Simulation summary

reaction Mo((CH3)3CN)2(CH3)Cl* → Mo((CH3)3CN)2Cl* + CH3* on Mo(110); rev-vdW-DF2 (remark: this method missed its lab check; a ligand is bound by another atom than usual; further bonds break past the saddle); intrinsic activation energy of the surface step, from the adsorbed reactant: 0.18 eV
surface reaction H2O_ads → OH_ads + H_ads on Ru(0001) with 11.8 × 10¹⁴ cm⁻² of preadsorbed O, 1.02 nm² of surface per periodic cell; optB88-vdW//rev-vdW-DF2 (remark: the same calculation in rev-vdW-DF2 missed its lab check on clean surfaces' barriers; the layer rearranges into a higher form than its reference, and a lower one may exist); intrinsic activation energy of the surface step, from the adsorbed reactant: 1.45 eV
CH2CH2OH* → CH2CHOH* + H* on Rh(111); RPBE//rev-vdW-DF2; intrinsic activation energy of the surface step, from the adsorbed reactant: 0.70 eV